BeHg3TeS3 in Amm2 | r²SCAN | crystal density 6.926 g/cc | mean nearest-neighbor separation 2.377 Å | a-axis lattice constant 4.174 Å | lattice parameter b 8.175 Å | c lattice constant 11.73 Å | Te–neighbour distance averaged over the 4 closest atoms 2.649 Å
lithium copper silver oxide Li3CuAgO4 in Cm | GGA-PBEsol | crystal density 4.532 g/cc | mean nearest-neighbor separation 1.934 Å | a-axis lattice constant 10.36 Å | lattice parameter b 2.855 Å | c lattice constant 7.184 Å | lattice angle β of the conventional cell 118.0 degrees
barium titanium ruthenium oxide Ba2TiRuO6 in Fm-3m | r²SCAN | crystal density 6.755 g/cc | mean nearest-neighbor separation 2.157 Å | a-axis lattice constant 7.994 Å | Ba–neighbour distance averaged over the 12 closest atoms 2.826 Å
Ca4LaY3Ir4Zn4 in C2 | r²SCAN | crystal density 7.111 g/cc | mean nearest-neighbor separation 2.764 Å | a-axis lattice constant 9.142 Å | lattice parameter b 11.19 Å | c lattice constant 8.136 Å | lattice angle β of the conventional cell 116.4 degrees